Calculated properties

According to PBEsol, Au3Cd2 (C2/m) has a smallest interatomic separation of 2.875 Å. According to LDA, the (0 0 1) surface plane of TiW2 (C2/m) (9.0 Å thin film) has a work function φ of 3.5 eV. According to PBE, a neutral tantalum monovacancy (VTa) (site 2 of 4) in Ta4C3 (R3m) (28-atom supercell) has an electronic density of states near the Fermi level (within about 0.4 eV) of 0.436 states/eV per atom. At the PET-MAD-S 1.6 (machine-learned potential) level, a neutral ruthenium-on-aluminum antisite defect (RuAl) in RuCuAl (Fmmm) (24-atom cell, μi = μi(pure element)) shows a formation energy E_f of 1.0 eV. At the MACE-MPA-0 (machine-learned potential) level, a freestanding sheet of PdTa2S3Te3 shows a formation energy from the elements of -0.6 eV atom⁻¹. At the PBEsol level, the (1 1 0) surface plane of ordered Ge0.5Si0.5O2 (I41md) (6.5 Å thin film) shows a mean nearest-neighbour distance of 1.764 Å, a film thickness t from the outermost nuclear positions of 6.186 Å and a smallest interatomic separation of 1.703 Å. At the PBEsol level, ordered W0.25Mo0.75 (Cmmm) shows a unit-cell edge length a of 3.138 Å, a length of lattice vector b of 4.437 Å and a unit-cell parameter c of 8.882 Å. According to LDA, silver (Fm-3m) (remark: doubtful) has an electronic density of states near the Fermi level (within about 0.2 eV) of 0.277 states/eV per atom.